GdMn2Si2 (space group I4/mmm), +0.8% biaxial strain in the (001) plane / PBEsol / (001) out-of-plane strain -0.683 %
tetragonal Sc₂FeGa₄Sn₂ (space group No. 139), +1.5% isotropic strain within the (001) plane / r2SCAN / (001) out-of-plane strain -0.948 %
tetragonal Co₂Pt₂PdNi (space group No. 99), +1.5% isotropic strain within the (001) plane / PBEsol / (001) out-of-plane strain -1.733 %
tetragonal TiCu₂Ga₅ (space group No. 139), -1% isotropic strain within the (001) plane / r2SCAN / (001) out-of-plane strain 1.069 %
tetragonal Ba₂Cu₂AsSbF₂ (space group No. 99), -1.2% isotropic strain within the (001) plane / r2SCAN / (001) out-of-plane strain 1.716 %
tetragonal TaAg₈ (space group No. 139), -0.8% isotropic strain within the (001) plane / PBEsol / (001) out-of-plane strain 1.289 %
HfGa2-type TiAl₂, +1.5% isotropic strain within the (001) plane / r2SCAN / (001) out-of-plane strain -0.867 %
tetragonal Fe₆InSb (space group No. 123), +1.2% isotropic strain within the (001) plane / PBEsol / (001) out-of-plane strain -1.654 %
tetragonal TaFeGa₅ (space group No. 123), -0.75% isotropic strain within the (001) plane / r2SCAN / (001) out-of-plane strain 0.761 %
tetragonal NiPd₂Fe (space group No. 123), -1% isotropic strain within the (001) plane / PBEsol / (001) out-of-plane strain 1.210 %
tetragonal dipotassium hexabromoplatinate (space group No. 128), +2.25% isotropic strain within the (001) plane / PBEsol / (001) out-of-plane strain -2.399 %
tetragonal YCu₂Sn₂ (space group No. 129), -1% isotropic strain within the (001) plane / r2SCAN / (001) out-of-plane strain 1.003 %
tetragonal Cr₅Ir (space group No. 123), -1.5% isotropic strain within the (001) plane / PBEsol / (001) out-of-plane strain 1.612 %
LaAu6Si2 (space group P4/mmm), -1.6% biaxial strain in the (001) plane / r2SCAN / (001) out-of-plane strain 2.697 %
tetragonal Mg₂Mo₄NiRh₅ (space group No. 139), +1% isotropic strain within the (001) plane / r2SCAN / (001) out-of-plane strain -1.073 %
FeIr4In3 (space group P4/mmm), -2.4% biaxial strain in the (001) plane / PBEsol / (001) out-of-plane strain 3.445 %